crystal; theory; electric dipole moment [D]
gaseous SnClI3; ωB97X-D3(BJ); 1.19